DFT results

We ran r2SCAN+rVV10 on CrRhSe4 in C2/m and found that its theoretical E_g (1L) is 0.00 eV.
When Ba8CuAu3 in R-3m is calculated with r2SCAN+rVV10, the theoretical E_g (1L) is 0.00 eV.
We ran HSE06 hybrid DFT on As2Te2S in R-3m and found that its theoretical E_g (1L) is 1.38 eV.
We ran r2SCAN+rVV10 on SnGeAsP in P3m1 and found that its theoretical E_g (1L) is 1.12 eV, its theoretical E_g,dir (monolayer) is 1.44 eV and its theoretical monolayer band gap with spin-orbit coupling is 0.99 eV.